Calculated properties

β-gallium by GGA-PBE -> density of states within about 0.2 eV of the Fermi level 0.365 states/eV per atom, energy relative to the I-43d structure -3.69 meV/atom
Al2 Cu1 Ru3 in P-3m1, no. 164 by GGA-PBE -> density of states within about 0.2 eV of the Fermi level 1.126 states/eV per atom, Drude plasma energy (mean over directions) 4.658 eV, Drude plasma energy (in the basal plane) 4.923 eV, Drude plasma energy (along c) 4.077 eV, resistivity times mean free path, ρλ (mean over directions) 7.721 10⁻¹⁶ Ω m², resistivity times mean free path, ρλ (in the basal plane) 7.070 10⁻¹⁶ Ω m²
C1 Hf1 N4 Ti4 in R3m, no. 160, biaxially strained by -2.25% in the (0001) plane by LDA -> density of states within about 0.2 eV of the Fermi level 0.334 states/eV per atom, energy relative to the unstrained cell 17.83 meV/atom, mean in-plane stress, positive in tension -13.57 GPa
Al4 Pt1 Ti3 in Pm, no. 6 by WC -> density of states within about 0.2 eV of the Fermi level 0.672 states/eV per atom
MnP-type nickel monosilicide by AM05 -> density of states within about 0.2 eV of the Fermi level 0.239 states/eV per atom
Hf1 Pd1 Si1 W1 in Pmmm, no. 47, pressurized to 10 GPa by LDA (VWN) -> density of states within about 0.2 eV of the Fermi level 0.530 states/eV per atom
Re1 Te4 V1 in P-6m2, no. 187, pressurized to 0.5 GPa by optB86b-vdW -> density of states within about 0.2 eV of the Fermi level 0.685 states/eV per atom, spin polarisation near the Fermi level -29.92 %, largest spin moment on one atom 0.807 μB
MnFeCo in I4mm by vdW-DF-cx (remark: doubtful) -> density of states within about 0.2 eV of the Fermi level 1.405 states/eV per atom, mean Fermi velocity 2.741 10⁵ m/s, spin polarisation near the Fermi level -19.90 %, largest spin moment on one atom 1.375 μB